DFT results

- 4H-CSi, ruthenium substituting for silicon (Ru_{Si}), 4H polytype, charge +1, spin 1/2, on the hexagonal site of Si, about C1 symmetry, nucleus: Ru with 4 C at 1.95 to 1.97 Å, part of the defect and with the most spin: hybrid DFT (HSE06) (remark: transition-metal guests' couplings missed their lab check; sensitive to the k-mesh; rough, as it's sensitive to the k-mesh; the orbital term is left out, and may be large) principal ¹⁰¹Ru hyperfine coupling constant of smallest magnitude -2.95 MHz, ¹⁰¹Ru HFC principal value Ai (middle in magnitude) 46.0 MHz, A(¹⁰¹Ru) principal component of largest magnitude 99.8 MHz, core-polarization part of the isotropic ¹⁰¹Ru hyperfine coupling 18.8 MHz